{"formula": "BaPdRuSiGe", "sg": "No. 21", "case": "1 + 1 superlattice", "xc": "DFT (LDA)", "volume [Å³/atom]": 19.9}
{"formula": "Zr2CoNiGe2", "sg": "P21/c", "case": "2 + 2 superlattice", "xc": "DFT-PBEsol", "volume [Å³/atom]": 15.1}